{"compound": "Cd4SeS3", "space_group": "R-3m, rhombohedral", "method": "hybrid DFT (HSE06)", "calculated smallest direct gap [eV]": 0.96, "calculated electronic band gap E_g with SOC included [eV]": 0.57}
{"compound": "Ga2Be2MgN4", "space_group": "P-3m1, trigonal", "method": "DFT (r2SCAN)", "calculated smallest direct gap [eV]": 2.40}
{"compound": "W4Sn4O17", "space_group": "P1, triclinic", "method": "r2SCAN+U", "calculated smallest direct gap [eV]": 1.60}
{"compound": "CsIr(SO4)2", "space_group": "C2/m", "method": "hybrid DFT (HSE06)", "calculated smallest direct gap [eV]": 3.72, "calculated electronic band gap E_g with SOC included [eV]": 3.72, "density ρ [g/cc]": 4.70, "energy above the lowest-energy combination of other phases [meV/atom]": 8}
{"compound": "AlLaSrGeO6", "space_group": "R3, rhombohedral", "method": "hybrid DFT (HSE06)", "calculated smallest direct gap [eV]": 5.24, "calculated electronic band gap E_g with SOC included [eV]": 5.23}
{"compound": "strontium lutetium oxide", "space_group": "Pnma, orthorhombic", "method": "hybrid DFT (HSE06)", "calculated smallest direct gap [eV]": 5.30, "calculated electronic band gap E_g with SOC included [eV]": 5.28}
{"compound": "HfSc4MgN6", "space_group": "C2/m, monoclinic", "method": "hybrid DFT (HSE06)", "calculated smallest direct gap [eV]": 2.37, "calculated electronic band gap E_g with SOC included [eV]": 1.22}
{"compound": "PtSrTe", "space_group": "P213, cubic", "method": "hybrid DFT (HSE06)", "calculated smallest direct gap [eV]": 0.45, "calculated electronic band gap E_g with SOC included [eV]": 0.35}
{"compound": "AlMnSi", "space_group": "C2/c, monoclinic", "method": "DFT (r2SCAN)", "calculated smallest direct gap [eV]": 0.78}
{"compound": "Al2BeSiP4", "space_group": "I-42m, tetragonal", "method": "DFT (r2SCAN)", "calculated smallest direct gap [eV]": 1.64}
{"compound": "BiLi7S2", "space_group": "C2/m, monoclinic", "method": "r2SCAN+rVV10", "calculated smallest direct gap [eV]": 1.80}
{"compound": "Sr12BiTa7O32", "space_group": "P1", "method": "hybrid DFT (HSE06)", "calculated smallest direct gap [eV]": 3.91, "calculated electronic band gap E_g with SOC included [eV]": 3.91, "density ρ [g/cc]": 6.23, "energy above the lowest-energy combination of other phases [meV/atom]": 48}